Simulation summary

PBEsol run on PtGeSi [F4̄3m, #216] (remark: doubtful: the cell is unstable against strain in DFT) finished: elastic constant C11 = 110.6 GPa, elastic constant C12 = 135.4 GPa, elastic constant C44 = -54.21 GPa
SevenNet-l3i5 (machine-learned potential) run on Zn₂PtAg [P4/mmm, #123] finished: elastic constant C11 = 156.5 GPa, elastic constant C12 = 91.36 GPa, elastic constant C13 = 117.5 GPa, elastic constant C33 = 186.0 GPa, elastic constant C44 = 34.18 GPa
rVV10 run on MoPtTe4 [P-3m1] (remark: doubtful: the cell is unstable against strain in DFT) finished: elastic constant C11 = 30.64 GPa, elastic constant C12 = -29.14 GPa, elastic constant C13 = 29.68 GPa, elastic constant C33 = 45.65 GPa, elastic constant C44 = 23.48 GPa
PBEsol run on GaSc3N3As [P3m1] (remark: doubtful: the cell is unstable against strain in DFT) finished: elastic constant C11 = 154.4 GPa, elastic constant C12 = 91.19 GPa, elastic constant C13 = 95.59 GPa, elastic constant C33 = 160.3 GPa, elastic constant C44 = -68.59 GPa
PET-OMAD-S (machine-learned potential) run on In₂Ga₅N₆Sb [R3m, #160] finished: elastic constant C11 = 202.3 GPa, elastic constant C12 = 89.57 GPa, elastic constant C13 = 46.03 GPa, elastic constant C33 = 181.0 GPa, elastic constant C44 = -38.07 GPa
PET-OMAD-S (machine-learned potential) run on Cu₂IrAg [P4/mmm, #123] finished: elastic constant C11 = 321.2 GPa, elastic constant C12 = 51.67 GPa, elastic constant C13 = 173.2 GPa, elastic constant C33 = 271.7 GPa, elastic constant C44 = 103.3 GPa
HISS run on MoTiAl₂ [P4/mmm, #123] (remark: doubtful: the cell is unstable against strain in DFT) finished: elastic constant C11 = 165.6 GPa, elastic constant C12 = 226.4 GPa, elastic constant C13 = 95.51 GPa, elastic constant C33 = 288.5 GPa, elastic constant C44 = 125.5 GPa
PBEsol run on ordered LuCl₁.₅I₁.₅ [P6̄, #174] finished: elastic constant C11 = 3.96 GPa, elastic constant C12 = 6.63 GPa, elastic constant C13 = 11.71 GPa, elastic constant C33 = 92.19 GPa, elastic constant C44 = 12.46 GPa
PBEsol run on La2Cu [R-3m] (remark: doubtful: the cell is unstable against strain in DFT) finished: elastic constant C11 = 28.56 GPa, elastic constant C12 = 51.46 GPa, elastic constant C13 = 29.14 GPa, elastic constant C33 = 34.97 GPa, elastic constant C44 = 13.34 GPa
PBEsol run on HfRhIrSn [F4̄3m, #216] (remark: doubtful: the cell is unstable against strain in DFT) finished: elastic constant C11 = 155.2 GPa, elastic constant C12 = 237.0 GPa, elastic constant C44 = 77.13 GPa
PET-OMat-S (machine-learned potential) run on BaAg2Te2 [P-3m1] (remark: doubtful: the cell is unstable against strain in DFT) finished: elastic constant C11 = 63.86 GPa, elastic constant C12 = 28.19 GPa, elastic constant C13 = 23.17 GPa, elastic constant C33 = 59.63 GPa, elastic constant C44 = -5.47 GPa
PBEsol run on Hf₂AuAg₃ [P4mm, #99] (remark: doubtful: the cell is unstable against strain in DFT) finished: elastic constant C11 = 150.9 GPa, elastic constant C12 = 165.0 GPa, elastic constant C13 = 111.5 GPa, elastic constant C33 = 238.2 GPa, elastic constant C44 = 67.60 GPa
PET-OMAD-S (machine-learned potential) run on PtAgIn₆ [P6̄m2, #187] finished: elastic constant C11 = 13.27 GPa, elastic constant C12 = 72.29 GPa, elastic constant C13 = 62.76 GPa, elastic constant C33 = 109.8 GPa, elastic constant C44 = -1.86 GPa
SevenNet-0 (machine-learned potential) run on RbNaHgF₆ [P312, #149] (remark: doubtful: the cell is unstable against strain in DFT) finished: elastic constant C11 = 18.78 GPa, elastic constant C12 = 20.12 GPa, elastic constant C13 = 14.09 GPa, elastic constant C33 = 23.77 GPa, elastic constant C44 = 8.69 GPa
PET-OMat-S (machine-learned potential) run on MgPb₂ZnSe₄ [P4̄2m, #111] (remark: doubtful: the cell is unstable against strain in DFT) finished: elastic constant C11 = 41.21 GPa, elastic constant C12 = 30.85 GPa, elastic constant C13 = 35.97 GPa, elastic constant C33 = 53.72 GPa, elastic constant C44 = -13.95 GPa
PET-OMat-S (machine-learned potential) run on Ta₄ZrRh [P4/mmm, #123] finished: elastic constant C11 = 187.4 GPa, elastic constant C12 = 197.7 GPa, elastic constant C13 = 134.2 GPa, elastic constant C33 = 200.3 GPa, elastic constant C44 = 60.34 GPa